* wurtzite AlN (P63mc), C on N's site, charge +4, Cs symmetry: HSE06 at r²SCAN's lattice d(C–N) at the defect 1.281 Å
* m-zirconia, C(O)-N(O) associate, C1-symmetric defect at the 3-fold O site, q = +2: r2SCAN d(C–N) at the defect 1.230 Å, total spin magnetic moment 1 Bohr magnetons